Within r2SCAN, Ti2FeCoSb2 (space group R3m) is found to have a B<sub>0</sub> of 129 GPa.